Computed values

Co3Ge2Sc3Sn (P-62m) was studied in r2SCAN, where its largest atomic moment equals 1.54 μB, its magnetisation equals 0.00 T, its size of the spin polarisation at Fermi level equals 0.00 % and its lead of parallel spins over the best other order equals -9 meV per magnetic atom.

Li7Mn9Rh7O32 (R3m) was studied in r2SCAN+U (remark: the magnetic order is undecided), where its largest atomic moment equals 2.71 μB, its magnetisation equals 0.55 T and its lead of parallel spins over the best other order equals 0.0 meV per magnetic atom.

CoPd2Te2 (C2) was studied in r2SCAN, where its largest atomic moment equals 1.77 μB, its magnetisation equals 0.00 T, its size of the spin polarisation at Fermi level equals 0.00 % and its lead of parallel spins over the best other order equals -44 meV per magnetic atom.

Within r2SCAN+rVV10, AgCuSF6 (P1) is found to have a largest atomic moment of 0.75 μB and a lead of parallel spins over the best other order of -29 meV per magnetic atom.

Within r2SCAN+U, CaMo2O4 (Fd-3m) is found to have a largest atomic moment of 1.77 μB, a magnetisation of 0.00 T and a lead of parallel spins over the best other order of -81 meV per magnetic atom.

Within r2SCAN+rVV10, AlCrFeScTe6 (P2_1) is found to have a largest atomic moment of 3.39 μB, a magnetisation of 0.00 T and a lead of parallel spins over the best other order of -160 meV per magnetic atom.

CoO6SnY2 (Pmc2_1) was studied in r2SCAN+U+rVV10, where its largest atomic moment equals 2.51 μB, its magnetisation equals 0.00 T and its lead of parallel spins over the best other order equals -12 meV per magnetic atom.

Mg2MnO6Sn (R-3) was studied in r2SCAN+U+rVV10 (remark: the magnetic order is undecided), where its largest atomic moment equals 2.71 μB, its magnetisation equals 0.34 T and its lead of parallel spins over the best other order equals 0.0 meV per magnetic atom.

BaO21Sr6Ta4V2 (C2) was studied in r2SCAN, where its largest atomic moment equals 0.72 μB, its magnetisation equals 0.00 T and its lead of parallel spins over the best other order equals -6 meV per magnetic atom.

As2MnZn2 (Ibam) was studied in r2SCAN, where its largest atomic moment equals 4.02 μB, its magnetisation equals 0.00 T and its lead of parallel spins over the best other order equals -224 meV per magnetic atom.

Within r2SCAN, Fe6GaGe (P4/mmm) is found to have a largest atomic moment of 2.70 μB, a magnetisation of 1.81 T, a size of the spin polarisation at Fermi level of 35 % and a lead of parallel spins over the best other order of 126 meV per magnetic atom.

Within r2SCAN, Ca4Y2Mn3Al9 (C2/m) is found to have a largest atomic moment of 4.01 μB, a magnetisation of 0.00 T, a size of the spin polarisation at Fermi level of 0.00 % and a lead of parallel spins over the best other order of -39 meV per magnetic atom.

FeGaO6Sc2 (Ibca) was studied in r2SCAN+U, where its largest atomic moment equals 3.98 μB, its magnetisation equals 0.00 T and its lead of parallel spins over the best other order equals -9.5 meV per magnetic atom.

Within r2SCAN, MnNaSe2 (Fd-3m) is found to have a largest atomic moment of 4.05 μB, a magnetisation of 0.55 T, a size of the spin polarisation at Fermi level of 100 % and a lead of parallel spins over the best other order of 8 meV per magnetic atom.

Within r2SCAN+U, Fe2H3KMn3O11 (Cmc2_1) is found to have a largest atomic moment of 3.98 μB, a magnetisation of 0.00 T and a lead of parallel spins over the best other order of -38 meV per magnetic atom.

Within r2SCAN+rVV10, AgAsInO5 (P-1) is found to have a largest atomic moment of 0.43 μB, a magnetisation of 0.00 T and a lead of parallel spins over the best other order of -13 meV per magnetic atom.

NbNiO5Y (Imm2) was studied in r2SCAN+U, where its largest atomic moment equals 1.61 μB, its magnetisation equals 0.00 T and its lead of parallel spins over the best other order equals -97 meV per magnetic atom.

Within r2SCAN, Ca2Mn2P3H (Cmcm) is found to have a largest atomic moment of 3.85 μB, a magnetisation of 0.00 T and a lead of parallel spins over the best other order of -386 meV per magnetic atom.

K3OsNb2O6(BO3)2 (Amm2) was studied in r2SCAN, where its largest atomic moment equals 1.05 μB, its magnetisation equals 0.00 T and its lead of parallel spins over the best other order equals -219 meV per magnetic atom.

CoMnSe3 (Pmn21) was studied in r2SCAN+rVV10 (remark: the magnetic order is undecided), where its largest atomic moment equals 4.07 μB, its magnetisation equals 0.12 T, its size of the spin polarisation at Fermi level equals 95 % and its lead of parallel spins over the best other order equals -74 meV per magnetic atom.

Within r2SCAN, Li3Nb6O11 (P-3m1) (remark: the magnetic order is undecided) is found to have a largest atomic moment of 0.17 μB, a magnetisation of 0.15 T, a size of the spin polarisation at Fermi level of 95 % and a lead of parallel spins over the best other order of 0.0 meV per magnetic atom.

Nb4Mn6CoSi (P-3m1) was studied in r2SCAN, where its largest atomic moment equals 2.55 μB, its magnetisation equals 0.00 T, its size of the spin polarisation at Fermi level equals 0.00 % and its lead of parallel spins over the best other order equals -62.2 meV per magnetic atom.

Within PBEsol, Ca2LiN2Ni (P4_2/mnm) is found to have a largest atomic moment of 0.63 μB, a magnetisation of 0.13 T, a size of the spin polarisation at Fermi level of 100 % and a lead of parallel spins over the best other order of 20 meV per magnetic atom.

Within r2SCAN, Co4Fe2GaSi (P4/mmm) is found to have a largest atomic moment of 3.04 μB, a magnetisation of 1.44 T, a size of the spin polarisation at Fermi level of 100 % and a lead of parallel spins over the best other order of 303 meV per magnetic atom.

Al2BMn3 (P4_132) was studied in r2SCAN, where its largest atomic moment equals 2.58 μB, its magnetisation equals 1.25 T, its size of the spin polarisation at Fermi level equals 10 % and its lead of parallel spins over the best other order equals 6 meV per magnetic atom.

F8MnZr (Cmmm) was studied in r2SCAN, where its largest atomic moment equals 2.30 μB, its magnetisation equals 0.00 T and its lead of parallel spins over the best other order equals -1 meV per magnetic atom.

GeInSb (P3) was studied in r2SCAN+rVV10 (remark: the magnetic order is undecided), where its largest atomic moment equals 0.17 μB, its magnetisation equals 0.00 T and its size of the spin polarisation at Fermi level equals 18 %.

K2O9Se2V (Cc) was studied in r2SCAN+U+rVV10 (remark: the magnetic order is undecided), where its largest atomic moment equals 0.69 μB, its magnetisation equals 0.00 T and its lead of parallel spins over the best other order equals 0.0 meV per magnetic atom.

Within r2SCAN, Cu8In6O16RhSn (P1) (remark: the magnetic order is undecided) is found to have a largest atomic moment of 0.95 μB, a magnetisation of 0.03 T and a size of the spin polarisation at Fermi level of 27 %.

Within HSE06, IrLaO5Y (C2/m) (remark: the magnetic order is undecided) is found to have a largest atomic moment of 0.48 μB, a magnetisation of 0.10 T and a lead of parallel spins over the best other order of -1 meV per magnetic atom.

Within r2SCAN, Al2Cu2O5 (C2/m) is found to have a largest atomic moment of 0.63 μB, a magnetisation of 0.00 T and a lead of parallel spins over the best other order of -20 meV per magnetic atom.

O8Pb3Ru2 (C2) was studied in r2SCAN (remark: the magnetic order is undecided), where its largest atomic moment equals 1.24 μB and its magnetisation equals 0.00 T.